Simulation summary

r2SCAN meta-GGA gives AgO2Sr (space group C2/m) a nearest neighbours (Ag–O) of 2.05 Å and a nearest neighbours (Sr–O) of 2.50 Å.
r2SCAN meta-GGA gives NbV3Mo (space group C2/m) a nearest neighbours (V–Mo) of 2.59 Å, a nearest neighbours (V–V) of 2.60 Å and a nearest neighbours (Nb–V) of 2.63 Å.
r²SCAN+rVV10 gives C15H13ClN4O (space group P-1) a nearest neighbours (H–N) of 1.02 Å, a nearest neighbours (C–H) of 1.08 Å, a nearest neighbours (C–O) of 1.24 Å, a nearest neighbours (C–N) of 1.31 Å, a nearest neighbours (C–C) of 1.38 Å and a nearest neighbours (C–Cl) of 1.74 Å.
r2SCAN meta-GGA predicts that Ga3GePd2Y3 (space group P-62m) has a nearest neighbours (Pd–Ga) of 2.74 Å, a nearest neighbours (Ga–Ge) of 2.76 Å and a nearest neighbours (Y–Ge) of 2.93 Å.
r2SCAN meta-GGA gives AsBe2H2Li (space group P2_1/m) a nearest neighbours (Be–H) of 1.48 Å, a nearest neighbours (Li–H) of 2.15 Å and a nearest neighbours (Be–As) of 2.26 Å.
r2SCAN meta-GGA predicts that AgH2PS4 (space group P1) has a nearest neighbours (H–S) of 1.35 Å, a nearest neighbours (P–S) of 1.97 Å and a nearest neighbours (Ag–S) of 2.51 Å.
r2SCAN meta-GGA gives Ba3InSr4 (space group P4/mmm) a nearest neighbours (Sr–In) of 3.53 Å, a nearest neighbours (Sr–Sr) of 3.97 Å and a nearest neighbours (Ba–Ba) of 4.13 Å.
r2SCAN meta-GGA predicts that Sc2Zn5Ga (space group Cmcm) has a nearest neighbours (Zn–Ga) of 2.41 Å, a nearest neighbours (Zn–Zn) of 2.45 Å and a nearest neighbours (Sc–Zn) of 2.90 Å.
r²SCAN+rVV10 predicts that AsBr6CsSr (space group P312) has a nearest neighbours (As–Br) of 2.66 Å, a nearest neighbours (Sr–Br) of 3.03 Å and a nearest neighbours (Cs–Br) of 3.55 Å.
r²SCAN+rVV10 gives LaSn3Se6 (space group P21/m) a nearest neighbours (Sn–Se) of 2.62 Å and a nearest neighbours (La–Se) of 3.05 Å.
r²SCAN+rVV10 predicts that Br5Cs2IZr (space group I4mm) has a nearest neighbours (Zr–Br) of 2.63 Å, a nearest neighbours (Zr–I) of 2.88 Å and a nearest neighbours (Cs–Br) of 3.86 Å.
r2SCAN meta-GGA gives GePt2Rh (space group Fmmm) a nearest neighbours (Rh–Ge) of 2.44 Å and a nearest neighbours (Pt–Ge) of 2.49 Å.
r²SCAN+rVV10 gives Ag2Br9Cs3Pd (space group P-3m1) a nearest neighbours (Pd–Br) of 2.56 Å, a nearest neighbours (Ag–Br) of 2.69 Å and a nearest neighbours (Cs–Br) of 3.72 Å.
r2SCAN meta-GGA gives Ca2O4Pt (space group Pbca) a nearest neighbours (Pt–O) of 2.02 Å and a nearest neighbours (Ca–O) of 2.27 Å.
r²SCAN+rVV10 predicts that ordered KMgSb0.5P0.5 (space group P4mm) has a nearest neighbours (Mg–P) of 2.68 Å, a nearest neighbours (Mg–Sb) of 2.86 Å, a nearest neighbours (K–P) of 3.51 Å and a nearest neighbours (K–Sb) of 3.51 Å.
r²SCAN+rVV10 gives arsenic trioxide (space group C2) a nearest neighbours (As–O) of 1.77 Å.
r2SCAN meta-GGA predicts that HfN4Sr2U (space group P2/m) has a nearest neighbours (Hf–N) of 2.24 Å, a nearest neighbours (U–N) of 2.30 Å and a nearest neighbours (Sr–N) of 2.66 Å.
r2SCAN meta-GGA gives CaGa4Ir3 (space group P4/mmm) a nearest neighbours (Ir–Ir) of 2.46 Å, a nearest neighbours (Ir–Ga) of 2.52 Å and a nearest neighbours (Ca–Ir) of 3.19 Å.
r²SCAN+rVV10 predicts that Cl6CuPtRb (space group P312) has a nearest neighbours (Pt–Cl) of 2.34 Å, a nearest neighbours (Cu–Cl) of 2.49 Å and a nearest neighbours (Rb–Cl) of 3.23 Å.
r²SCAN+rVV10 gives germanium ditelluride (space group Fdd2) a nearest neighbours (Ge–Te) of 2.58 Å.
r2SCAN meta-GGA gives FeGeP6 (space group C2/m) a nearest neighbours (P–P) of 2.19 Å, a nearest neighbours (Fe–P) of 2.21 Å and a nearest neighbours (Ge–P) of 2.43 Å.
r2SCAN meta-GGA predicts that F12K2Rh3Tl (space group R-3m) has a nearest neighbours (Rh–F) of 1.96 Å, a nearest neighbours (K–F) of 2.58 Å and a nearest neighbours (Tl–F) of 2.75 Å.
r2SCAN meta-GGA predicts that AlCo3U2 (space group P6_3/mmc) has a nearest neighbours (Co–Al) of 2.43 Å and a nearest neighbours (U–U) of 2.64 Å.
r2SCAN meta-GGA predicts that C2TeY2 (space group C2/c) has a nearest neighbours (C–C) of 1.32 Å, a nearest neighbours (Y–C) of 2.33 Å and a nearest neighbours (Y–Te) of 3.13 Å.